Computed values

When TiCl4 adsorbed on a full inhibitor layer of acetic acid (bound by AcOH + NH2* → C2H3O2* + NH3; 4.3 per nm²), less one molecule per cell, on NH2/NH-terminated amorphous Si3N4 (4.3 NH2/nm², 4.3 NH/nm²) (1.16 nm² cell, gas at 10 Pa) is calculated with transition-state theory on optB88-vdW//r2SCAN+rVV10 (remark: not checked against measurements; one patch of a glass that a learned potential made; the slab has a lower form; with estimated vibrations), the base-10 logarithm of the equilibrium fractional coverage of the intact adsorbate at 250 °C, without reactions is -0.1.
When H(i)–Va(As) in CuAu-type InGaAs2 (In and Ga in alternate (001) planes (the real alloy is mostly random), charge 0, Cs symmetry) is calculated with HSE06 at r2SCAN's lattice (remark: the structure may be metastable in r2SCAN), the d(H–Ga) at the defect (64-atom host supercell, 1 k-point) is 1.573 Å.
When an isolated neutral B–Ti atom pair (lowest electronic state found, relative to the separate atoms) is calculated with scalar-relativistic ωB97M-V (remark: not checked against measurements), the pair potential V(r) at r = 1.4 Å is 0.965 eV, the pair potential V(r) at r = 1.5 Å is -0.100 eV and the pair potential V(r) at r = 1.6 Å is -0.652 eV.
When the gas-phase silylation Mo(CH2CHCH2)Cp(CO)2 + SiH4 → Mo(SiH3)Cp(CO)2 + CH3CHCH2 is calculated with transition-state theory with Eckart tunneling on ωB97M-V//ωB97X-D3(BJ) (remark: not checked against measurements; part of the path wasn't followed, so the barrier may be higher), the decadic logarithm of the fraction of reactive collisions in the infinite-pressure limit at 100 °C is -20.2, the decadic logarithm of the fraction of reactive collisions in the infinite-pressure limit at 200 °C is -16.7, the decadic logarithm of the fraction of reactive collisions in the infinite-pressure limit at 300 °C is -14.4 and the decadic logarithm of the fraction of reactive collisions in the infinite-pressure limit at 400 °C is -12.8.
When interstitial H near the interface of amorphous Al2O3 on amorphous In3GaZn2O8 (2.5 Å into the amorphous In3GaZn2O8 from interface 1, bonded to 1 O at charge +1, bonded to 1 O at charge -1) is calculated with DFT-r2SCAN (remark: one site in one model; one charge is only metastable; the glass itself may hold the carrier; the H stays a proton, with its electrons on the stack's own atoms; the same calculation in HSE06 missed its lab check), the ε(+1/-1) − E_VBM, a-In3GaZn2O8 is 2.02 eV.
When Si(Hf)–C(O) in HfZrO4 (#7) (polar orthorhombic phase, Hf and Zr in alternate (001) planes, charge +4, at a 4-fold site of O, C1 symmetry, local vibrational mode: the 2nd highest of 5, mainly a stretch of O-C) is calculated with DFT-r2SCAN, the KE(defect C)/KE(mode) is 0.66, the fractional contribution to the mode's kinetic energy from the larger contributor of 2 oxygen atoms 1.28 Å from the defect's carbon is 0.27 and the mode kinetic energy fraction on O at 1.28 Å from the defect C atom (lower value of 2 such neighbors) is 0.05.
When the gas-phase dissociative ionization e⁻ + Ir(hfac)(C2H4) → Ir(hfac) + C2H4⁺ + 2 e⁻ (hfac: hexafluoroacetylacetonato) is calculated with r2SCAN-D4//ωB97X-D3(BJ) (remark: not checked against measurements), the minimum energy thermochemically required for the reaction at 0 K is 12.76 eV.
We ran harmonic transition-state theory on optB88-vdW//rev-vdW-DF2 on the reaction cyclo[CH2CH2CH2CHCH]* → cyclo[CH2CH2CHCHCH]* + H* on Al/Ni-terminated NiAl(110) (remark: the same calculation in rev-vdW-DF2 missed its lab check on barriers) and found that its 200 °C forward rate constant, log10(k/s⁻¹) is 0.6, its 300 °C forward rate constant, log10(k/s⁻¹) is 2.5, its 400 °C forward rate constant, log10(k/s⁻¹) is 3.9, its log10 of the backward rate constant in site⁻¹ s⁻¹ at 300 °C and unit coverages is 7.8 and its log10 of the reactive sticking coefficient at 300 °C is -8.7.
When an O atom (bonded to 2 Hf at 2.13 to 2.62 Å and 3 Ti at 2.17 to 2.19 Å; 1.3 Å outside the electrode's outer plane that the polarization points away from) in a stack of TiN(111)/orthorhombic Hf0.5Zr0.5O2/TiN(111) stack is calculated with r2SCAN ΔSCF (remark: atoms' shifts narrowly missed their lab check; one small model of the interface; the stack's own moments are left out; the shift's zero is unsure by a few tenths of an eV), the shift in oxygen 1s binding energy from the average for orthorhombic-phase Hf0.5Zr0.5O2 lying 3 to 5.5 Å from the metal electrode is -0.14 eV.
We ran r2SCAN+rVV10//rev-vdW-DF2 on SiH2OC(CH3)(CHC(CH3)(O)) adsorbed on Ru/Si-terminated CsCl-type RuSi(110) (remark: the same calculation in rev-vdW-DF2 missed its lab check) and found that its formation energy w.r.t. CH4(g) + H2O(g) + SiH4(g) + H2(g) is 3.61 eV.
We ran ωB97M-V//ωB97X-D3(BJ) on the gas-phase F-loss channel [IrF3(OH)]⁺ → [IrF2(OH)]⁺ + F (remark: not checked against measurements; a ground state's spin is unsure) and found that its E_diss at 0 K is 2.30 eV.
When the dissociation of adsorbed MoCl4 into adsorbed MoCl3 and Cl on O-precovered Mo(110) (10.7 O atoms per nm²) (1.12 nm² cell) is calculated with harmonic transition-state theory on r2SCAN+rVV10//rev-vdW-DF2 (remark: the same calculation in rev-vdW-DF2 missed its lab check on clean surfaces' barriers; the layer has a lower arrangement that the search missed; may be too fast, as any rise to the separated fragments isn't counted), the log10 of the unblocked reaction probability per gas-surface encounter at 300 °C (no blocking by the layer) is 0.0.
When CHC overlayer on Ru(0001) (1.02 nm² cell) is calculated with rev-vdW-DF2 (remark: at best metastable in rev-vdW-DF2), the average formation energy per adsorbate at a coverage of 9.8 nm⁻², relative to gas-phase CH4 and H2 is 3.16 eV.
When the gas-phase reaction La(NEtMe)3 + NH3 → La(NH2)(NEtMe)2 + HNEtMe is calculated with r2SCAN-D4//PBE0-D3(BJ) (remark: not checked against measurements), the reaction enthalpy at 298 K is 3.5 kJ mol⁻¹.
We ran spin-polarized r2SCAN+rVV10 on geometries relaxed without spin on the Rh(110)/wz-AlN(0001)/Rh(110) heterostructure under short-circuit conditions (8 cation planes thick, fcc Rh strained to fit the film, abrupt single-domain model) (remark: the same calculation in HSE06 missed its lab check) and found that its n-type Schottky barrier with polarisation pointing away from the interface is 3.60 eV, its electron injection barrier at the electrode to which the polarization points is 2.52 eV, its hole injection barrier at the electrode from which the polarization points away is 1.30 eV and its hole Schottky barrier height with polarization pointing toward the interface is 2.37 eV.
We ran r2SCAN-D4//ωB97X-D3(BJ) on the gas-phase reaction Hf(CH3O)3Cp + SiH(OSiH3)3 → Hf(Si(OSiH3)3)(CH3O)2Cp + CH3OH (second reactant: a molecular model of a hydride; surface modeled: silica) (remark: not checked against measurements) and found that its enthalpy of reaction at 298 K is 151.5 kJ mol⁻¹.